Simulation summary

When interstitial Si in rutile MgF2 (#136) (in the growth that favours it most, with chemical potentials relative to the elements of 0 eV for Si) is calculated with r2SCAN with HSE06 band edges (remark: a lower state may be missing; an unsure finite-size correction; not checked against measurements), the E_f(q = +4, EF = E_VBM) is -14.20 eV, the E_f(q = -3, EF = E_VBM) is 34.03 eV and the E_f(q = -4, EF = E_VBM) is 43.72 eV.
We ran r2SCAN-D4/SMD//B3LYP-D4 with no outer waters on the aqueous conversion of [CaF(OH)(H2O)6] (distorted square antiprismatic, singlet) to [CaF(OH)(H2O)5] (capped trigonal prismatic, singlet) (balanced by liquid water) (remark: not checked against measurements) and found that its standard Gibbs energy change (ΔG°, 25 °C) is -0.3 kJ/mol.
We ran HSE06 on r2SCAN+rVV10 geometries on the (100) 180° DW in polar Pca21-phase ZrO2 (with the tetragonal pattern reversed and the polar layers in register, at +1% biaxial strain across the polar axis) (remark: not checked against measurements) and found that its calculated bandgap (of a single domain, on the supercell's k-mesh) is 5.52 eV, its calculated bandgap (with the walls, on the supercell's k-mesh) is 5.22 eV, its valence band maximum referenced to the monodomain VBM is 0.18 eV and its CBM relative to the single-domain CBM is -0.12 eV.
We ran transition-state theory on optB88-vdW//r2SCAN+rVV10 on Hf(NO3)4 adsorbed on a full inhibitor layer of aniline (bound by aniline → C6H6N* + ½ H2; 2.0 per nm²), less one molecule per cell, on clean (110) surface of tungsten (1.48 nm² cell) (remark: not checked against measurements; the adsorbed precursor is ionized, so this holds only at about one per cell; with estimated vibrations) and found that its activation energy of non-dissociative desorption at 250 °C (Arrhenius) is 0.92 eV, its common logarithm of k_des in s⁻¹ for the molecularly adsorbed species leaving intact at 150 °C is 6.7, its common logarithm of k_des in s⁻¹ for the molecularly adsorbed species leaving intact at 250 °C is 8.8 and its common logarithm of k_des in s⁻¹ for the molecularly adsorbed species leaving intact at 350 °C is 10.2.
We ran PBE0-D3(BJ)//ωB97X-D3(BJ) on the gas-phase dissociative electron attachment e⁻ + Mg(OEt) → Mg + OEt⁻ (remark: not checked against measurements) and found that its thermochemical onset at 0 K is 0.91 eV.
We ran rev-vdW-DF2 on the band of the bend of OH bonded to two Al (the highest in wavenumber of 3 such; 6 modes per cell) at the reacting site before the step O-H* + Hf(MeCp)2Me(OMe) → O-Hf(MeCp)2(OMe)* + CH4 on hydroxylated α-Al2O3(0001) slab bearing 15.3 bridging OH per square nanometer of surface (1.4 nm² cell) (remark: not checked against measurements) and found that its infrared intensity I⊥ (per cell, field perpendicular to the surface plane) is 50 km/mol.
We ran ωB97M-V//ωB97X-D3(BJ) on the gas-phase ion-pair dissociation e⁻ + AlH(OSiH3) → Al(OSiH3)⁺ + H⁻ + e⁻ (remark: not checked against measurements) and found that its thermochemical onset at 0 K is 9.51 eV.
When the gas-phase dissociation SnF4(CO) → SnF4 + CO is calculated with r2SCAN-D4//ωB97X-D3(BJ) (remark: not checked against measurements), the dissociation energy at 0 K is 0.29 eV.
We ran GGA-PBEsol on S at the Si position in B20 CoSi (#198) (remark: not checked against measurements) and found that its algebraically smallest eigenvalue of Pij, the elastic dipole tensor (positive if the crystal expands) is -1.5 eV, its middle principal value of the elastic dipole tensor Pij (positive = expands the crystal) is 1.5 eV and its elastic dipole tensor, max. principal value (> 0 for expansion) is 1.5 eV.
We ran LAK on r2SCAN geometries on an O atom (bonded to 2 In and 1 Ga at 1.86 to 2.15 Å) in amorphous InGaZnO4 with a low mass density of 5.53 g cm⁻³ (defect-free, quenched sample 3) (remark: such values missed their lab check; a learned potential made the glass; the sign means little, as η is near 1) and found that its ¹⁷O quadrupole coupling C_Q (eQV_zz/h) is 4.57 MHz.
We ran CCSD(T)//PBE0-D3(BJ) on the gas-phase reaction Al(N(CH3)2)(C2H5)2 → AlH(C2H5)2 + CH3NCH2 (remark: not checked against measurements) and found that its ΔrH(298 K) is 184.3 kJ/mol.
When Si_ad on Si/Ti-terminated Ti5Si3(10-10) (Mn5Si3 type) (ideal cut, lowest-energy termination) is calculated with RPBE (remark: the same calculation in r2SCAN missed its lab check on pure metals' adatoms; a lower path may exist; a lower form of the defect may exist), the hopping barrier across [001] is 0.84 eV and the activation energy for diffusion perpendicular to [001] (formation + migration), stoichiometric crystal at 300 °C is 2.72 eV.
We ran r2SCAN on HSE06 geometries on a defect pair of C at the Si position and C at the Si position in α-quartz SiO2 (charge +1, spin 1/2, about C1 symmetry, nucleus: O with 2 Si at 1.60 to 1.61 Å, 2.6 Å from the atom with the most spin) (remark: in a test radical the isotropic part was over 25% off the all-electron value) and found that its isotropic ¹⁷O HFCC is -10.3 MHz and its ¹⁷O anisotropic HFCC A_aniso (A∥ = A_iso + 2A_aniso) is -4.05 MHz.
When dissociative electron attachment to gas-phase AlCl2(SH) forming SH⁻ and AlCl2 is calculated with PBE0-D3(BJ)//ωB97X-D3(BJ) (remark: not checked against measurements), the thermochemical onset at 0 K is 1.68 eV.
We ran harmonic transition-state theory on rev-vdW-DF2 on the reaction N2H4* → NH2NH* + H* on Ru(0001) precovered with 0.6 cymene per nm² (1.59 nm² cell, cymene: p-cymene) (remark: this method missed its lab check on clean surfaces' barriers) and found that its log₁₀ of the forward rate constant kf (s⁻¹) at 200 °C is 6.5, its log₁₀ of the forward rate constant kf (s⁻¹) at 300 °C is 7.7, its log₁₀ of the forward rate constant kf (s⁻¹) at 400 °C is 8.6 and its common logarithm of the rate constant of the back reaction in s⁻¹ per site, at 300 °C and unit coverages is 0.2.
We ran DFT-LDA on polar orthorhombic (Pca21) HfO2 with Ga on 12.5% of the cation sites and Nb on 12.5% of the cation sites (stress-free, one quasi-random Hf24Ga4Nb4O64 cell) (remark: not checked against measurements; uncertain, as one strain is very soft) and found that its BH is 197 GPa and its shear modulus (Voigt–Reuss–Hill average) is 100 GPa.